* Ca₃₅PtN₁₂Te₁₈ (P1, triclinic): r²SCAN+rVV10 shear modulus 34 GPa, Young's modulus E 83 GPa
* ZrAgIn (F4̄3m, cubic): r2SCAN shear modulus 46 GPa, Young's modulus E 120 GPa